gas-phase protolysis Ir(EtCp)(CO)2 + HI → IrI(CO)2 + EtCpH, EtCpH: 1-ethylcyclopentadiene | transition-state theory with Eckart tunneling on ωB97M-V//ωB97X-D3(BJ) (remark: this method missed its lab check on rates) | log10 k_HPL at 100 °C (k in cm³/molecule/s): -28.0 | log10 k_HPL at 200 °C (k in cm³/molecule/s): -25.1 | log10 k_HPL at 300 °C (k in cm³/molecule/s): -23.1 | log10 k_HPL at 400 °C (k in cm³/molecule/s): -21.7
formation of Pt(CH2)(CH3)(CO)2 and OH from Pt(CH3)2(CO)2 and a free O atom via gas-phase abstraction | transition-state theory with Eckart tunneling on PBE0-D3(BJ)//ωB97X-D3(BJ) (remark: not checked against measurements) | log10 k_HPL at 100 °C (k in cm³/molecule/s): -11.1 | log10 k_HPL at 200 °C (k in cm³/molecule/s): -11.2 | log10 k_HPL at 300 °C (k in cm³/molecule/s): -11.3 | log10 k_HPL at 400 °C (k in cm³/molecule/s): -11.3
gas-phase ligand exchange between NbH2F3 and AlH3 to form NbH3F2 and AlH2F | transition-state theory with Eckart tunneling on CCSD(T)//ωB97X-D3(BJ) (remark: not checked against measurements; in ωB97M-V at 300 °C it's limited by collisions, so only an upper bound; overstated, as the saddle lies below the reactants; its basis overbinds saddles with such heavy atoms, so the barrier is probably too low) | log10 k_HPL at 100 °C (k in cm³/molecule/s): -9.4 | log10 k_HPL at 200 °C (k in cm³/molecule/s): -9.3 | log10 k_HPL at 300 °C (k in cm³/molecule/s): -9.3 | log10 k_HPL at 400 °C (k in cm³/molecule/s): -9.2
gas-phase addition MoOCl4 + SiH3N(CH3)2 → Mo(N(CH3)2)(SiH3O)Cl4 | transition-state theory with Eckart tunneling on PW6B95-D3(BJ)//ωB97X-D3(BJ) (remark: not checked against measurements; may be far slower at low pressure) | log10 k_HPL at 100 °C (k in cm³/molecule/s): -25.0 | log10 k_HPL at 200 °C (k in cm³/molecule/s): -23.2 | log10 k_HPL at 300 °C (k in cm³/molecule/s): -21.9 | log10 k_HPL at 400 °C (k in cm³/molecule/s): -21.0
gas-phase abstraction Pt(CH3)2(cod) + NH2 → Pt(cyclo[CH2CH2CHCHCH2CHCHCH])(CH3)2 + NH3, cod: 1,5-cyclooctadiene | transition-state theory with Eckart tunneling on ωB97M-V//ωB97X-D3(BJ) (remark: not checked against measurements) | log10 k_HPL at 100 °C (k in cm³/molecule/s): -15.2 | log10 k_HPL at 200 °C (k in cm³/molecule/s): -14.8 | log10 k_HPL at 300 °C (k in cm³/molecule/s): -14.5 | log10 k_HPL at 400 °C (k in cm³/molecule/s): -14.2
gas-phase ligand exchange between RuF5 and GeH4 to form RuHF4 and GeH3F | transition-state theory with Eckart tunneling on PBE0-D3(BJ)//ωB97X-D3(BJ) (remark: not checked against measurements; overstated, as the saddle lies below the reactants) | log10 k_HPL at 100 °C (k in cm³/molecule/s): -9.6 | log10 k_HPL at 200 °C (k in cm³/molecule/s): -9.7 | log10 k_HPL at 300 °C (k in cm³/molecule/s): -10.0 | log10 k_HPL at 400 °C (k in cm³/molecule/s): -10.3
gas-phase abstraction pathway from Nb(CH3O)5 + OH to Nb(CH3O)4(HCHO) + H2O | transition-state theory with Eckart tunneling on PBE0-D3(BJ)//ωB97X-D3(BJ) (remark: not checked against measurements; in ωB97M-V at 300 °C it's limited by collisions, so only an upper bound; overstated, as the saddle lies below the reactants) | log10 k_HPL at 100 °C (k in cm³/molecule/s): -9.3 | log10 k_HPL at 200 °C (k in cm³/molecule/s): -9.2 | log10 k_HPL at 300 °C (k in cm³/molecule/s): -9.2 | log10 k_HPL at 400 °C (k in cm³/molecule/s): -9.2
the gas-phase protolysis Mo((CH3)3CN)2(N(CH3)2)2 + CH3OH → Mo((CH3)3CN)2(N(CH3)2)(CH3O) + HN(CH3)2 | transition-state theory with Eckart tunneling on PBE0-D3(BJ)//ωB97X-D3(BJ) (remark: the same calculation in ωB97M-V missed its lab check on rates) | log10 k_HPL at 100 °C (k in cm³/molecule/s): -16.8 | log10 k_HPL at 200 °C (k in cm³/molecule/s): -16.6 | log10 k_HPL at 300 °C (k in cm³/molecule/s): -16.4 | log10 k_HPL at 400 °C (k in cm³/molecule/s): -16.2
the gas-phase ligand exchange Rh(Me-amd)(CO)2 + Al(CH3)3 → Rh(CH3)(CO)2 + Al(Me-amd)(CH3)2, Me-amd: N,N'-dimethylacetamidinate | transition-state theory with Eckart tunneling on ωB97M-V//ωB97X-D3(BJ) (remark: not checked against measurements; one step's saddle wasn't found in DFT; overstated, as the saddle lies below the reactants; the pair may be trapped as a complex) | log10 k_HPL at 100 °C (k in cm³/molecule/s): -9.6 | log10 k_HPL at 200 °C (k in cm³/molecule/s): -10.5 | log10 k_HPL at 300 °C (k in cm³/molecule/s): -11.3 | log10 k_HPL at 400 °C (k in cm³/molecule/s): -11.9
the gas-phase protolysis Ru(Me-amd)2(CO)2 + HI → Ru(Me-amd)I(CO)2 + HMe-amd, HMe-amd: N,N'-dimethylacetamidine, Me-amd: N,N'-dimethylacetamidinate | transition-state theory with Eckart tunneling on r2SCAN-D4//ωB97X-D3(BJ) (remark: the same calculation in ωB97M-V missed its lab check on rates; overstated, as the saddle lies below the reactants; the pair may be trapped as a complex) | log10 k_HPL at 100 °C (k in cm³/molecule/s): -9.7 | log10 k_HPL at 200 °C (k in cm³/molecule/s): -10.1 | log10 k_HPL at 300 °C (k in cm³/molecule/s): -10.7 | log10 k_HPL at 400 °C (k in cm³/molecule/s): -11.2
gas-phase protolysis Pt(CH3)2(cod) + CH3CH(CH3)OH → Pt(CH3CH(CH3)O)(CH3)(cod) + CH4, cod: 1,5-cyclooctadiene | transition-state theory with Eckart tunneling on r2SCAN-D4//ωB97X-D3(BJ) (remark: the same calculation in ωB97M-V missed its lab check on rates) | log10 k_HPL at 100 °C (k in cm³/molecule/s): -30.4 | log10 k_HPL at 200 °C (k in cm³/molecule/s): -27.6 | log10 k_HPL at 300 °C (k in cm³/molecule/s): -25.7 | log10 k_HPL at 400 °C (k in cm³/molecule/s): -24.3
reaction InF3(g) + Si2Cl6(g) → In(SiCl3)F2(g) + SiCl3F(g) | transition-state theory with Eckart tunneling on r2SCAN-D4//ωB97X-D3(BJ) (remark: not checked against measurements) | log10 k_HPL at 100 °C (k in cm³/molecule/s): -16.4 | log10 k_HPL at 200 °C (k in cm³/molecule/s): -16.1 | log10 k_HPL at 300 °C (k in cm³/molecule/s): -15.8 | log10 k_HPL at 400 °C (k in cm³/molecule/s): -15.6